OH-terminated amorphous SiO2 (4.1 OH nm⁻²), bis(hexafluoroacetylacetonato)copper adsorbed on a full inhibitor layer of (dimethylamino)trimethylsilane (bound by SiMe3(NMe2) + H* → SiC3H9* + C2H7N; 2.8 per nm²), less one molecule per cell,, 1.45 nm² of surface per supercell / rev-vdW-DF2//r2SCAN+rVV10 (remark: not checked against measurements; one patch of a glass that a learned potential made; the slab has a lower form) / adsorption energy of the intact molecule, negative when bound: -0.83 eV
bare TiN(100) slab, Mo(CO)6 adsorbed on a full inhibitor layer of bis(dimethylamino)dimethylsilane (bound by SiMe2(NMe2)2 → SiC4H12N* + C2H6N*; 1.1 per nm²), 1.78 nm² of surface per supercell / r2SCAN+rVV10 (remark: not checked against measurements) / adsorption energy of the intact molecule, negative when bound: -0.76 eV
W(110) (clean surface), H2 adsorbed on a full inhibitor layer of methanethiol (bound by MeSH → CH3S* + ½ H2; 8.1 per nm²), 1.48 nm² of surface per supercell / RPBE//r2SCAN+rVV10 (remark: r2SCAN+rVV10 missed its lab check on layers' densities and losses) / adsorption energy of the intact molecule, negative when bound: 0.07 eV
OH-terminated amorphous HfO2 (6.7 OH nm⁻²), butylsilane adsorbed, 1.19 nm² of surface per supercell / ωB97M-V//r2SCAN+rVV10 (remark: not checked against measurements; one patch of a glass that a learned potential made) / adsorption energy of the intact molecule, negative when bound: -0.94 eV
Ru(0001) (clean surface), bis(ethylcyclopentadienyl)ruthenium adsorbed on a full inhibitor layer of butylsilane (bound by SiH3(nBu) → SiC4H10* + H2; 6.3 per nm²), 1.57 nm² of surface per supercell / rev-vdW-DF2//r2SCAN+rVV10 (remark: not checked against measurements; the reference layer relaxed to a lower form) / adsorption energy of the intact molecule, negative when bound: -0.62 eV
bare Cu(111), bis(cyclopentadienyl)nickel adsorbed, 0.88 nm² cell / RPBE//r2SCAN+rVV10 (remark: not checked against measurements) / adsorption energy of the intact molecule, negative when bound: 0.34 eV